Computed values

[r2SCAN] AlAs [F4̄3m], uniaxial tension along [111] superimposed on a constant hydrostatic pressure of 8 GPa, other stress components relaxed, stress and strain relative to the hydrostatic state: enthalpy change ΔH at a tensile strain of 1% = 1.0 meV/atom, enthalpy change ΔH at a tensile strain of 2.5% = 6.4 meV/atom, enthalpy change ΔH at a tensile strain of 5% = 25.2 meV/atom, enthalpy change ΔH at a tensile strain of 7.5% = 56.1 meV/atom, enthalpy change ΔH at a tensile strain of 10% = 98.3 meV/atom, enthalpy change ΔH at a tensile strain of 12.5% = 150.8 meV/atom
[r²SCAN+rVV10] SiO₂(101) (α-cristobalite, 4.9 single silanols/nm²), band of the skeletal bend at N bonded to two C and Mo (mixed with the Mo-N stretch of N bonded to two C and Mo; one mode per cell) at the reacting site after the step O-H* + Mo(NtBu)2(NMe2)2 → O-Mo(NtBu)2(NMe2)* + HNMe2, simulation cell of 1.6 nm² (remark: not checked against measurements; the product may have lower forms): infrared intensity per cell for polarization perpendicular to the surface = 0.1 km/mol
[r²SCAN with a full core hole] amorphous Ga-Zn oxide (Ga:Zn = 2:1), O atom (neighbours Ga at 1.90 Å (which has 4 O), Zn at 1.98 Å (4 O), Zn at 2.05 Å (4 O), Zn at 2.10 Å (4 O); 1.75 Å from the defect) at an O vacancy (charge +2; the missing O was bonded to 2 Ga and 2 Zn; nearest metals Ga at 1.8 Å, Zn at 2.3 Å, Zn at 2.6 Å, Ga at 2.6 Å and Zn at 3.0 Å), 1 eV broadening, energy scale calibrated to ZnO's measured peak (remark: such values missed their lab check; a learned potential made the glass; includes a lasting rearrangement of the glass): oxygen K-edge XAS onset (0.25 Mb cross-section threshold) = 531.91 eV, spectral centroid Ec of the oxygen K-edge absorption in the range 528 to 548 eV = 538.48 eV, 1st peak energy in O K-XANES (of 3 peaks) = 532.8 eV, position of the 2nd of 3 oxygen K-edge absorption peaks = 537.5 eV, O K-edge XAS peak energy E_peak (3rd of 3) = 540.7 eV
[detailed balance with unit sticking on rev-vdW-DF2] Al(C2H5)2Cp adsorbed on Al/Cu-terminated η2-CuAl(001) (axes b < c < a) (remark: this method missed its lab check on binding energies; an adsorbate's ring lies on the surface, and has nearly left its metal): common logarithm of the desorption rate coefficient k_des in s⁻¹ at 200 °C = 3.0, common logarithm of the desorption rate coefficient k_des in s⁻¹ at 300 °C = 6.0, common logarithm of the desorption rate coefficient k_des in s⁻¹ at 400 °C = 8.1
[HSE06 on r²SCAN geometries] GaN (P63mc) with F on 2.78% of the N sites (1.2×10²¹ cm⁻³), periodic array of neutral dopants, at the undoped r2SCAN lattice, site symmetry m, no spin-orbit coupling (remark: not checked against measurements; another form is close in energy, and other methods may prefer it; the conduction band edge is ill-defined): doping-induced shift of the lowest level of the split conduction band edge = -2.093 eV, spectral weight of the lowest CBM-derived level = 18 %, conduction band edge shift ΔEc on doping (second-lowest split level) = 0.358 eV, spectral weight (split conduction band edge, 2nd-lowest level) = 78 %
[PBEsol on rescaled r²SCAN geometries] TaSi₂ [P6₂22], free-standing [101̄0] NW (diameter 0.82 nm), Ta₁₀Si₂₀ per period, 30 atoms in total (remark: this method missed its lab check on elements' work functions): work function = 4.28 eV
[r2SCAN] amorphous Ga-Zn oxide (Ga:Zn = 1:5), Zn atom (bonded to 4 O; 3.95 Å from the defect) at interstitial H (charge -1; as a hydroxyl; nearest metals Zn at 2.5 Å, Zn at 2.6 Å, Zn at 2.7 Å, Zn at 2.8 Å and Zn at 2.9 Å) (remark: not checked against measurements; a learned potential made the glass; metals trap two of the electrons, and in HSE06 such forms are almost never as stable as charge +1; includes a lasting rearrangement of the glass; without the cell's charged background, about 0.2 eV higher per unit of positive charge; with the core hole its sign may differ): Zn 1s binding energy shift in the initial-state approximation, relative to the Zn mean in the pristine film = 0.06 eV, Zn 1s binding energy shift without final-state effects, relative to the same atom in the absence of the defect = 0.28 eV
[HSE06 ΔSCF] Si(001) with an overlayer of HfO₂, Si atom (bonded to 1 O at 1.67 Å and 2 Si at 2.38 Å; 2.1 Å from the defect's centre; 1.9 Å into the Si from the interface) at a Si vacancy (charge 0; 0.4 Å into the Si from the interface) in a stack (remark: atoms' shifts narrowly missed their lab check; one small model of the interface; the frozen core made Si's shifts 12% too large in test molecules): Si 2p binding energy shift with respect to the average in the interior of defect-free silicon = 1.24 eV
[HISS] interstitial O atom near the interface of Al₂SiO₅ with GaN(0001), 1.3 Å into the GaN from interface 2, the N face, (000-1), of GaN against Al2SiO5, bonded to 4 Ga at charge +2, bonded to 3 Ga at charge -2 (remark: one site in one model; shallow levels aren't counted; includes a wider rearrangement of the stack; the defect moves or rebonds away from this site; its depth differs with its charge): q(EF = E_VBM), GaN = 2 e, equilibrium charge state with EF at the conduction band edge of GaN = -2 e
[r²SCAN on HSE06 geometries] Ge, Crᵢ, at the measured lattice, charge +1, spin 5/2, about Td symmetry, nucleus: Cr with 10 Ge at 2.57 to 2.86 Å, part of the defect and with the most spin (remark: transition-metal guests' couplings missed their lab check; the orbital term is left out, and may be large; in a test radical the isotropic part was over 25% off the all-electron value): isotropic component of the chromium-53 hyperfine tensor = 9.29 MHz, anisotropic hyperfine constant b of ⁵³Cr (A∥ = a + 2b) = 0.00 MHz
[HISS] cubic ZnS, Cr_Zn, net spin moment: 4 μB for charge 0, 5 μB for charge -1 (remark: this method missed its lab check): (-1/0) charge transition level above the VBM = 3.08 eV, (-1/0) charge transition level below the CBM = 0.84 eV; vs lab value: ZnS (phase not stated): defect level above the valence band 2.48 eV (for Cr, acceptor (-/0), substitutional on cation site), defect level above the valence band 2.78 eV (for Cr, single acceptor (0/-), optical value)
[HISS] hexagonal La₂O₃, Sn_La, total magnetization (μB): 0 for q = +1, 1 for q = 0, metastable minimum for q = 0 (remark: one charge is never the lowest (negative U); such values missed their lab check): lattice relaxation energy in charge state +1, starting from the relaxed structure of charge state 0 = 2.41 eV
[HSE06] 4H-SiC [P6₃mc], Cl_C–Hᵢ, hexagonal C site, spin moment 0 μB in charge state 0 and 1 μB in charge state -1 (remark: a lower electronic state was found; depends on the cell's size; such values missed their lab check): 0 K emission peak width (FWHM) for capture of a VBM hole by the -1 charge state = 0.40 eV
[r2SCAN] Si-for-Cu substitution at the coincidence-site-lattice interface of θ-CuAl₂(001) (Al-terminated) and TaN(0001) (WC-type, N-terminated), area per solute 1.08 nm², supercell with 3:15 surface cells, rotation angle 15°, in-plane strains in TaN of 0.1% and -3.7% (remark: not checked against measurements; an idealized interface, with no sites tried inside the TaN): impurity segregation energy at the most favourable site with respect to a substitutional lattice site in bulk CuAl₂ (negative = exothermic) = -0.60 eV
[RPBE ΔSCF on r²SCAN+rVV10 geometries] adsorbate-free Cu (111) facet, I atom (bonded to 3 Cu of the surface; one of 3 alike) of reacted SbI3 (split into Sb (on Cu) and 3 × I (on Cu)), adsorbate coverage of 1.14 per nm² (remark: its lab check passed, but had no case like this; other products may be lower): EB(I 3d5/2) (EF = 0, calibrated to one experimental line) = 619.43 eV
[rev-vdW-DF2] Sb on S's site in free-standing monolayer GaS (remark: not checked against measurements): neutral formation energy referenced to solid Sb and α-S = 2.65 eV
[HSE06] a Ge vacancy near the interface of SiO2 on Si0.5Ge0.5(001) strained to Si, 9.0 Å into the Si0.5Ge0.5 from interface 2, at a site bonded to 2 Ge + 2 Si, Fermi level at the VBM of Si0.5Ge0.5, against Ge (remark: one site in one model; the defect moves or rebonds away from this site; not checked against measurements): E_f (q = -3) = 5.03 eV
[one-shot HSE06 on r²SCAN+rVV10 orbitals and geometries] substrate-free ZrO₂ film 6 cation layers thick, cut parallel to the (1̄11) plane of the monoclinic P21/c crystal, clean film with 1 Mg on the Zr sublattice and 1 O vacancy per cell (A = 44 Å²), Mg in the second-outermost cation layer (remark: not checked against measurements; includes a move of the O vacancy to the surface): E_sol(Mg), rock-salt MgO consumed, monoclinic ZrO₂ released = 1.216 eV per Mg
[r²SCAN+rVV10] β-Si₃N₄(0001) with 6.0 NH₂/nm² and 6.0 NH/nm², band of the antisymmetric N-H stretch of hydrogen-bonded NH2 bonded to Si (mixed with the antisymmetric N-H stretch of weakly hydrogen-bonded NH2 bonded to Si; one mode per cell) at the reacting site after the step Ru(dmbd)(CO)3 → Ru(dmbd)(CO)2* + CO (dmbd = 2,3-dimethylbutadiene), simulation cell of 1.5 nm² (remark: not checked against measurements; the product may have lower forms): infrared intensity per cell for polarization perpendicular to the surface = 51 km/mol
[r²SCAN with HSE06 band edges + a polaron self-interaction correction] LiNbO3-type TaLiO₃, Gd_Ta (remark: the host's gap is unsure; the carriers probably lie mostly on the host's atoms; 4f levels left out): (-1/+2) charge transition level above the VBM = 1.18 eV, (-1/+2) charge transition level below the CBM = 4.25 eV, (-2/-1) charge transition level above the VBM = 1.35 eV, (-2/-1) charge transition level below the CBM = 4.09 eV
[transition-state theory with Eckart tunneling on PBE0-D3(BJ)//ωB97X-D3(BJ) (ωB97X-V for some structures)] gas-phase ligand-exchange reaction WHCl₄ + SiH₄ → WH₂Cl₃ + SiH₃Cl (remark: not checked against measurements; strong spin-orbit coupling is left out): log₁₀ of the rate coefficient in cm³ molecule⁻¹ s⁻¹ at 100 °C in the high-pressure limit = -19.2, log₁₀ of the rate coefficient in cm³ molecule⁻¹ s⁻¹ at 200 °C in the high-pressure limit = -18.0, log₁₀ of the rate coefficient in cm³ molecule⁻¹ s⁻¹ at 300 °C in the high-pressure limit = -17.2, log₁₀ of the rate coefficient in cm³ molecule⁻¹ s⁻¹ at 400 °C in the high-pressure limit = -16.6
[B2GP-PLYP-D3(BJ)//ωB97X-D3(BJ)] the gas-phase dissociative electron attachment e⁻ + NbCl4(NEtMe) → NbCl4 + NEtMe⁻ (remark: not checked against measurements): minimum energy thermochemically required for the reaction at 0 K = 2.20 eV
[LAK with a full core hole on r²SCAN geometries] amorphous indium gallium zinc oxide with an atomic ratio of In:Ga:Zn = 1:4:1, O atom (neighbours Ga at 1.91 Å (which has 5 O), Ga at 2.02 Å (4 O), In at 2.32 Å (6 O), In at 2.35 Å (6 O); 1.75 Å from the defect) at an O vacancy (charge +2; the missing O was bonded to 3 Ga; nearest metals Ga at 1.6 Å, Ga at 2.3 Å, Ga at 3.0 Å, Ga at 3.2 Å and Ga at 3.3 Å), 1 eV line broadening, absolute energy scale set by the measured peak of ZnO (remark: not checked against measurements; a learned potential made the glass; includes a lasting rearrangement of the glass): O K-edge XAS peak cross-section (1st of 5 peaks) = 1.04 Mb, σ_abs at O K-edge peak 2 of 5 = 0.86 Mb, σ_abs at the 3rd of 5 O K-edge peaks = 0.58 Mb, O K-edge absorption cross section at the 4th of 5 peaks = 0.63 Mb, O K-edge absorption cross section at the 5th of 5 peaks = 0.42 Mb
[HISS] C_i near the SiO₂/4H-SiC(112̄0) interface, amorphous SiO₂ side of interface 2, depth 2.5 Å, bound to 2 O and 1 Si in the +2 charge state, 2 O and 1 Si in the -2 state (remark: one site in one model; includes a wider rearrangement of the stack; its rebonding leaves an atom further out short of a bond; the same calculation in HSE06 missed its lab check): ε(0/-1) − E_VBM, 4H-SiC = 3.00 eV, ε(-1/-2) − E_VBM, 4H-SiC = 3.64 eV
[RPBE//rev-vdW-DF2] dissociation of adsorbed CH₃CH₂I into adsorbed C₂H₅ and I on Ir(111) with 1.9 preadsorbed Cp ligands per nm², A = 1.61 nm² (remark: the layer has a lower arrangement that the search missed; further bonds break past the saddle): reverse activation barrier from the separately adsorbed products = 1.40 eV
[r²SCAN on HSE06 geometries] monoclinic HfO2 [P21/c], Sn on Hf's site next to interstitial N, charge +2, spin 1/2, about C1 symmetry, nucleus: Sn with 6 O at 2.03 to 2.29 Å, part of the defect, 3.3 Å from the atom with the most spin (remark: the isotropic part lacks core polarization): isotropic component of the tin-119 hyperfine tensor = -77.1 MHz, A_dip(¹¹⁹Sn) (A∥ = A_iso + 2A_dip) = -5.43 MHz
[ωB97X-D3(BJ)] the gas-phase protolysis RuF5 + HN(CH3)2 → Ru(N(CH3)2)F4 + HF: ΔS_rxn at 298 K and 1 bar = -31.3 J/(mol K), change in zero-point energy on reaction = -7.5 kJ mol⁻¹
[r2SCAN] MoC [P6̄m2], vacancy-assisted silicon migration, substitutional on the C site, paired with a C vacancy, chemical potentials limited by the elemental phases or spontaneous vacancy formation, competing compounds neglected (remark: this method missed its lab check; diffusion in real samples may be far faster): activation energy of diffusion with equilibrium vacancies, Mo-rich = 4.06 eV, activation energy of diffusion with equilibrium vacancies, C-rich = 4.49 eV
[DD-PBE0 on HSE06 geometries] rutile GeO₂ [P4₂/mnm], Al_Ge–Si_Ge, charge 0, spin 1/2, about Cs symmetry, nucleus: Si with 6 O at 1.75 to 1.94 Å, part of the defect, 1.94 Å from the atom with the most spin (remark: the isotropic part lacks core polarization): ²⁹Si isotropic hyperfine coupling constant = 14.7 MHz, axial component b of the ²⁹Si hyperfine tensor (A∥ = a + 2b) = -0.37 MHz
[rev-vdW-DF2//r²SCAN+rVV10] amorphous Si₂N₂O with NH₂, OH and NH surface densities of 1.7, 3.4 and 3.4 nm⁻², respectively, etch step (*NH)2(*O)SiF + HF(g) + H2O(g) → (*NH)2SiF2 + *OH + H2O(g) (HF breaking the Si-O back bond, with H2O as the proton's relay), Si site with initial bond lengths Si–F 1.59 Å, Si–O 1.64 Å, Si–N 1.69 and 1.71 Å, 1.64 Å bond cleaved, 1.18 nm² cell (remark: r2SCAN+rVV10 missed its lab check on barriers; a lower path may exist; a proton is already shared or passed in the adsorbed state; its edge-sharing tetrahedra may be unusually reactive; one patch of a glass that a learned potential made; one site of one small amorphous model; the surface is metastable, as it has a lower form): barrier height ΔE‡ above the adsorbed pre-reaction complex = 2.26 eV
[r2SCAN] NiSi [Pnma], added Pd atom, having replaced one Ni by kick-out, that Ni pushed off its site: Bader charge on Pd = -0.70 e, Pd magnetic moment = 0 μB, relaxation volume = 18.7 Å³, nearest Pd–Si separation = 2.34 Å, nearest Pd–Ni separation = 2.54 Å
[binary-encounter-Bethe (BEB) theory on Hartree-Fock orbitals with an ωB97M-V threshold] gaseous GeBr, name: bromogermylidyne radical (remark: this method missed its lab check): σ_max (total electron-impact ionization) = 8.32 Å²